Simulation summary

N vacancy near the interface of Si3N4 on the polar faces of Al0.25Ga0.75N, 4.0 Å deep in a-Si3N4 on N-face Al0.25Ga0.75N (000-1), interface 2, 3 Si neighbours / r2SCAN (remark: one site in one model; one charge is only metastable; the same calculation in HSE06 missed its lab check) / transition level above valence band of Al0.25Ga0.75N (+1/0): 3.27 eV
interstitial H near the Al2O3/Al0.25Ga0.75N(0001) interface, interface 1: amorphous Al2O3 on the (0001) Ga-terminated face of Al0.25Ga0.75N, site 2.4 Å into the Al2O3, bonded to 1 O at q = +1, to 3 Al at q = -1 / HSE06 (remark: one site in one model; one charge is only metastable; its depth differs with its charge; this method missed its lab check) / transition level above valence band of Al0.25Ga0.75N (+1/0): 4.74 eV / transition level below conduction band of Al0.25Ga0.75N (+1/0): -1.02 eV / transition level above valence band of amorphous Al2O3 (+1/0): 5.16 eV / transition level below conduction band of amorphous Al2O3 (+1/0): 0.28 eV